Calculated properties

## ScAlAs2 (space group R-3m)
MACE-MPA-0 (machine-learned potential) results
Voigt–Reuss–Hill shear modulus: 41.54 GPa
VRH-averaged elastic modulus E: 106.8 GPa
C11: 137.2 GPa
C12: 50.56 GPa
C13: 54.65 GPa
C33: 154.0 GPa

## Ge4PbSi3 (space group P-43m)
DFT-PBE results
Voigt–Reuss–Hill shear modulus: 41.08 GPa
VRH-averaged elastic modulus E: 100.3 GPa
ω_max(Γ) of the simulation cell: 362.9 cm-1
energy relative to the composition-weighted average of SiGe and PbGe in their F-43m forms: 68.24 meV/atom

## ThGeTe (space group I4/mmm)
DFT-PBEsol results
Voigt–Reuss–Hill shear modulus: 47.60 GPa
VRH-averaged elastic modulus E: 120.3 GPa
C11: 138.6 GPa
C12: 54.72 GPa
C13: 63.48 GPa
C33: 122.7 GPa

## Ge3N8Si3 (space group Cc)
PET-OMat-S (machine-learned potential) results
Voigt–Reuss–Hill shear modulus: 111.5 GPa
VRH-averaged elastic modulus E: 280.1 GPa

## Ge2Si2TiZr (space group F222)
PET-OMAD-S (machine-learned potential) results
Voigt–Reuss–Hill shear modulus: 85.15 GPa
VRH-averaged elastic modulus E: 206.5 GPa

## AlGa2In5Sb8 (space group Amm2)
DFT-PBE results
Voigt–Reuss–Hill shear modulus: 22.01 GPa
VRH-averaged elastic modulus E: 55.71 GPa
Poisson's ratio (Hill): 0.266
Vickers hardness predicted by an empirical model: 3.323 GPa

## BiBrI2Sb2 (space group P2_1)
PET-MAD-S 1.6+D3(BJ) (machine-learned potential) results
remark: doubtful: it relaxed to a cell whose proportions differ from the given one's by over 8%
Voigt–Reuss–Hill shear modulus: 8.21 GPa
VRH-averaged elastic modulus E: 21.97 GPa
Poisson's ratio (Hill): 0.339
longitudinal wave velocity of the polycrystalline aggregate: 2.327 km s⁻¹
polycrystalline shear wave velocity: 1.149 km s⁻¹
Debye temperature Θ_D from the average sound velocity: 117.4 K

## Ba2HfO6Zr (space group P4/mmm)
DFT-PBE results
Voigt–Reuss–Hill shear modulus: 97.27 GPa
VRH-averaged elastic modulus E: 241.1 GPa
C11: 280.5 GPa
C12: 101.5 GPa
C13: 80.62 GPa
C33: 301.6 GPa

## AlN5Sc4 (space group I4/mmm)
DFT-PBEsol results
Voigt–Reuss–Hill shear modulus: 165.6 GPa
VRH-averaged elastic modulus E: 395.5 GPa
C11: 438.3 GPa
C12: 82.67 GPa
C13: 119.0 GPa
C33: 421.1 GPa

## RuNiGe2 (space group P21)
MACE-MPA-0 (machine-learned potential) results
Voigt–Reuss–Hill shear modulus: 61.05 GPa
VRH-averaged elastic modulus E: 160.1 GPa
Poisson's ratio (Hill): 0.311
longitudinal wave velocity of the polycrystalline aggregate: 4.903 km s⁻¹
polycrystalline shear wave velocity: 2.568 km s⁻¹
Debye temperature Θ_D from the average sound velocity: 357.6 K

## B6CsH6K (space group F-43m)
PET-OMat-S (machine-learned potential) results
Voigt–Reuss–Hill shear modulus: 5.99 GPa
VRH-averaged elastic modulus E: 13.94 GPa
ω_max(Γ) of the simulation cell: 2510 cm-1
Poisson's ratio (Hill): 0.164
longitudinal wave velocity of the polycrystalline aggregate: 2.768 km s⁻¹
polycrystalline shear wave velocity: 1.755 km s⁻¹

## Ge3Pb2SiSn6 (space group C2)
PET-OMat-S (machine-learned potential) results
Voigt–Reuss–Hill shear modulus: 21.53 GPa
VRH-averaged elastic modulus E: 54.45 GPa
ω_max(Γ) of the simulation cell: 302.2 cm-1
energy relative to the composition-weighted average of Sn2GeSi and Sn2GePb in their P-4m2 forms: 8.471 meV/atom

## AuInTe2 (space group R3m)
PET-OMAD-S (machine-learned potential) results
Voigt–Reuss–Hill shear modulus: 11.80 GPa
VRH-averaged elastic modulus E: 32.62 GPa
C11: 75.41 GPa
C12: 50.23 GPa
C13: 27.42 GPa
C33: 64.32 GPa

## HgMn2S3 (space group Imm2)
PET-OMat-S (machine-learned potential) results
Voigt–Reuss–Hill shear modulus: 16.30 GPa
VRH-averaged elastic modulus E: 44.48 GPa

## HfZr2Ti3H6 (space group Pm)
SevenNet-l3i5 (machine-learned potential) results
Voigt–Reuss–Hill shear modulus: 21.98 GPa
VRH-averaged elastic modulus E: 62.29 GPa
ω_max(Γ) of the simulation cell: 1817 cm-1
energy relative to the composition-weighted average of ZrTiH2 and HfTiH2 in their Pm forms: -1.745 meV/atom

## ferroelectric LiNbO3 (space group R3c)
DFT-PBEsol results
Voigt–Reuss–Hill shear modulus: 67.22 GPa
VRH-averaged elastic modulus E: 169.1 GPa
C11: 202.4 GPa
C12: 61.29 GPa
C13: 71.56 GPa
C33: 237.3 GPa
experiment: shear modulus 68 GPa, Young's modulus 170 GPa, C11 198 GPa (single crystal, constant electric field, ultrasonic velocity), C12 53 GPa (single crystal, constant field), C13 75 GPa (trigonal, single crystal, 293 K, ultrasonic), C33 240.1 GPa (single crystal, constant electric field, Brillouin scattering)

## HfPtSi2 (space group Pmn2_1)
MACE-MPA-0 (machine-learned potential) results
Voigt–Reuss–Hill shear modulus: 36.03 GPa
VRH-averaged elastic modulus E: 100.3 GPa

## FeScTa (space group Fmmm)
MACE-MPA-0 (machine-learned potential) results
Voigt–Reuss–Hill shear modulus: 35.88 GPa
VRH-averaged elastic modulus E: 98.58 GPa
Poisson's ratio (Hill): 0.374
longitudinal wave velocity of the polycrystalline aggregate: 4.353 km s⁻¹
polycrystalline shear wave velocity: 1.954 km s⁻¹
Debye temperature Θ_D from the average sound velocity: 257.2 K

## HfZrRu2Sb2 (space group R3m)
PET-OMAD-S (machine-learned potential) results
Voigt–Reuss–Hill shear modulus: 25.94 GPa
VRH-averaged elastic modulus E: 73.19 GPa
C11: 172.4 GPa
C12: 117.5 GPa
C13: 120.9 GPa
C33: 167.1 GPa

## Cd3SSeTe (space group Imm2)
Stillinger-Weber (force field) results
Voigt–Reuss–Hill shear modulus: 27.72 GPa
VRH-averaged elastic modulus E: 70.27 GPa
Poisson's ratio (Hill): 0.267
longitudinal wave velocity of the polycrystalline aggregate: 3.961 km s⁻¹
polycrystalline shear wave velocity: 2.232 km s⁻¹
Debye temperature Θ_D from the average sound velocity: 241.6 K

## Cl4N4SnTiZr2 (space group Fmm2)
PET-MAD-S 1.6+D3(BJ) (machine-learned potential) results
Voigt–Reuss–Hill shear modulus: 27.25 GPa
VRH-averaged elastic modulus E: 68.45 GPa
ω_max(Γ) of the simulation cell: 796.6 cm-1
energy relative to the composition-weighted average of ZrTiN2Cl2 and ZrSnN2Cl2 in their Pmm2 forms: -12.05 meV/atom
Poisson's ratio (Hill): 0.256

## HfSi8TaZr6 (space group Pm)
MACE-MPA-0 (machine-learned potential) results
Voigt–Reuss–Hill shear modulus: 104.5 GPa
VRH-averaged elastic modulus E: 256.4 GPa
ω_max(Γ) of the simulation cell: 368.2 cm-1
energy relative to the composition-weighted average of HfZr3Si4 and TaZr3Si4 in their Pm forms: -0.565 meV/atom
Poisson's ratio (Hill): 0.226
longitudinal wave velocity of the polycrystalline aggregate: 6.582 km s⁻¹

## AlAsGa2Sb2 (space group P3m1)
PET-OMat-S (machine-learned potential) results
Voigt–Reuss–Hill shear modulus: 29.84 GPa
VRH-averaged elastic modulus E: 74.41 GPa
C11: 92.28 GPa
C12: 29.69 GPa
C13: 23.43 GPa
C33: 103.5 GPa

## LiNaO6Ta2 (space group R3)
MACE-MPA-0 (machine-learned potential) results
Voigt–Reuss–Hill shear modulus: 36.38 GPa
VRH-averaged elastic modulus E: 93.22 GPa
C11: 200.7 GPa
C12: 90.25 GPa
C13: 18.80 GPa
C33: 80.03 GPa

## Cd8S3SeTe4 (space group P3m1)
PET-MAD-S 1.6 (machine-learned potential) results
Voigt–Reuss–Hill shear modulus: 12.37 GPa
VRH-averaged elastic modulus E: 33.99 GPa
C11: 63.38 GPa
C12: 36.98 GPa
C13: 32.36 GPa
C33: 75.21 GPa

## CdO6Sn2Zn (space group R3)
MACE-MPA-0 (machine-learned potential) results
Voigt–Reuss–Hill shear modulus: 35.58 GPa
VRH-averaged elastic modulus E: 97.75 GPa
ω_max(Γ) of the simulation cell: 585.1 cm-1
energy relative to the composition-weighted average of CdSnO3 and ZnSnO3 in their R-3 forms: 7.639 meV/atom
Poisson's ratio (Hill): 0.374
longitudinal wave velocity of the polycrystalline aggregate: 5.129 km s⁻¹

## β-mercury sulfide (space group F-43m)
DFT-PBEsol results
Voigt–Reuss–Hill shear modulus: 15.85 GPa
VRH-averaged elastic modulus E: 43.72 GPa
C11: 71.34 GPa
C12: 54.68 GPa
C44: 24.34 GPa
Poisson's ratio (Hill): 0.379
experiment: C11 81.3 GPa (β, 300 K), C12 62.2 GPa (cubic), C44 26.4 GPa (β, 300 K)

## Al3BGaIn4N12Sc3 (space group P3)
PET-OMat-S (machine-learned potential) results
Voigt–Reuss–Hill shear modulus: 67.89 GPa
VRH-averaged elastic modulus E: 177.0 GPa
ω_max(Γ) of the simulation cell: 743.6 cm-1
energy relative to the composition-weighted average of Sc3Ga5BAl3N12 and Sc3In5BAl3N12 in their P31m forms: -4.387 meV/atom
Poisson's ratio (Hill): 0.303
longitudinal wave velocity of the polycrystalline aggregate: 6.960 km s⁻¹

## Cd5HgS5Se (space group P31m)
PET-OMat-S (machine-learned potential) results
Voigt–Reuss–Hill shear modulus: 16.44 GPa
VRH-averaged elastic modulus E: 44.50 GPa
C11: 73.57 GPa
C12: 42.51 GPa
C13: 35.13 GPa
C33: 83.32 GPa

## Al3AsIn3PSb4 (space group Cm)
PET-OMat-S (machine-learned potential) results
Voigt–Reuss–Hill shear modulus: 22.80 GPa
VRH-averaged elastic modulus E: 58.60 GPa
ω_max(Γ) of the simulation cell: 331.4 cm-1
energy relative to the composition-weighted average of In3Al3As2Sb4 and In3Al3P2Sb4 in their Cm forms: 0.159 meV/atom

## TaV5N6 (space group P-62m)
PET-OMAD-S (machine-learned potential) results
Voigt–Reuss–Hill shear modulus: 191.8 GPa
VRH-averaged elastic modulus E: 477.9 GPa
C11: 561.0 GPa
C12: 189.0 GPa
C13: 168.2 GPa
C33: 650.6 GPa

## diamond (carbon)
DFT-PBEsol results
Voigt–Reuss–Hill shear modulus: 526.6 GPa
VRH-averaged elastic modulus E: 1137 GPa
C11: 1069 GPa
C12: 141.9 GPa
C44: 573.5 GPa
Poisson's ratio (Hill): 0.080
experiment: shear modulus 533 GPa (diamond, polycrystal, 298 K), Young's modulus 1141 GPa (diamond), C11 1076.4 GPa (cubic, 298 K), C12 125 GPa (diamond, 300 K), C44 566 GPa (diamond, single crystal, 298 K), Poisson's ratio 0.07 (diamond, indenter)